* Ca₇Fe₂O₁₀ (space group R-3m, No. 166): r2SCAN+U+rVV10 density 3.66 g/cm³, energy above competing phases 34 meV/atom
* BaFe₂OSe₂ (space group P4/mmm, No. 123): DFT-r2SCAN density 5.92 g/cm³, energy above competing phases 112 meV/atom, cohesive energy 4.52 eV/atom
* zircon-type thulium orthophosphate: DFT-r2SCAN density 6.37 g/cm³, energy above competing phases -187 meV/atom
* Zn2MnI6 (space group P2/c): r2SCAN+U+rVV10 density 4.75 g/cm³, energy above competing phases 34 meV/atom